Li2MgPb in Fm-3m; linear response in r2SCAN; electron-phonon coupling constant λ 0.44
YTe (yttrium monotelluride) in P4/nmm, #129; linear response in PBEsol; electron-phonon coupling constant λ 0.45
CaLaRh2P2 in Imm2; linear response in PBEsol; electron-phonon coupling constant λ 0.99
Mo2CuBe3 in R-3m; linear response in PBEsol; electron-phonon coupling constant λ 0.40